[PBEsol] NbW2Mo3 (space group C2/m): mean density of states in a window of roughly ±0.2 eV centred on EF = 0.463 states/eV per atom
[WC] hcp Re (space group P63/mmc): mean density of states in a window of roughly ±0.2 eV centred on EF = 0.791 states/eV per atom
[LDA] BiSbTe3 (space group C2/m) (remark: doubtful): mean density of states in a window of roughly ±0.2 eV centred on EF = 0.045 states/eV per atom
[LDA] SmPd2Ga2 (space group I4/mmm), under biaxial strain of +1% in the (110) plane: mean density of states in a window of roughly ±0.2 eV centred on EF = 2.406 states/eV per atom, spin polarization P close to the Fermi level = 78.62 %, maximum site-projected spin moment = 5.462 Bohr magnetons, elastic strain energy = 1.745 meV per atom, mean in-plane normal stress in the tension-positive convention = 1.653 GPa
[LDA] KYGa2Sb2 (space group Pmm2), at 4.5 GPa: mean density of states in a window of roughly ±0.2 eV centred on EF = 0.341 states/eV per atom
[r²SCAN] NbRhCoAg (space group Pmmm), under biaxial strain of +2% in the (001) plane: mean density of states in a window of roughly ±0.2 eV centred on EF = 0.265 states/eV per atom, average Fermi velocity = 3.847 10⁵ m/s, elastic strain energy = 10.93 meV per atom, mean in-plane normal stress in the tension-positive convention = 6.024 GPa
[PBEsol] CsCl-type TlY (space group Pm-3m): mean density of states in a window of roughly ±0.2 eV centred on EF = 0.692 states/eV per atom, average Fermi velocity = 3.659 10⁵ m/s, ħω_p (directional average) = 3.989 eV, product of resistivity and electron mean free path, averaged over directions = 20.31 10⁻¹⁶ Ω m²
[r²SCAN] SrZnRuO4 (space group I4mm): mean density of states in a window of roughly ±0.2 eV centred on EF = 0.439 states/eV per atom
[LDA+SOC] ZrSi4CGe4 (space group R3m): mean density of states in a window of roughly ±0.2 eV centred on EF = 0.471 states/eV per atom
[LDA] AsNbSe2Te2 (space group P-6m2): mean density of states in a window of roughly ±0.2 eV centred on EF = 0.716 states/eV per atom
[LDA] Zn2Bi (space group P6/mmm): mean density of states in a window of roughly ±0.2 eV centred on EF = 0.421 states/eV per atom, average Fermi velocity = 11.24 10⁵ m/s
[PBEsol] rock-salt InAs (space group Fm-3m): mean density of states in a window of roughly ±0.2 eV centred on EF = 0.567 states/eV per atom, average Fermi velocity = 8.464 10⁵ m/s